According to r²SCAN, Cd2SiO4 (space group #62) has a κL along a at 300 K (BTE, r2SCAN) of 1.81 W m⁻¹ K⁻¹, a phonon thermal conductivity along b at 300 K from r²SCAN Boltzmann transport calculations of 2.39 W m⁻¹ K⁻¹, a lattice thermal conductivity κL in the c direction at 300 K from the phonon BTE with the r2SCAN functional of 1.74 W m⁻¹ K⁻¹, a Λ at κ_cum/κL = 0.5 (r2SCAN phonon BTE, 300 K) of 38.8 nm, an isotopically pure average lattice thermal conductivity at 300 K (r2SCAN, BTE) of 1.99 W m⁻¹ K⁻¹ and a four-phonon (4ph) share of scattering among the phonons responsible for heat transport at 300 K from the Peierls–Boltzmann equation in r2SCAN of 24.9 %. According to r2SCAN+rVV10, zinc-blende ZnPo has a κL along a at 300 K (BTE, r2SCAN) of 10.98 W m⁻¹ K⁻¹, a phonon thermal conductivity along b at 300 K from r²SCAN Boltzmann transport calculations of 10.98 W m⁻¹ K⁻¹, a lattice thermal conductivity κL in the c direction at 300 K from the phonon BTE with the r2SCAN functional of 10.98 W m⁻¹ K⁻¹, a Λ at κ_cum/κL = 0.5 (r2SCAN phonon BTE, 300 K) of 246.0 nm, an isotopically pure average lattice thermal conductivity at 300 K (r2SCAN, BTE) of 11.14 W m⁻¹ K⁻¹ and a four-phonon (4ph) share of scattering among the phonons responsible for heat transport at 300 K from the Peierls–Boltzmann equation in r2SCAN of 44.0 %.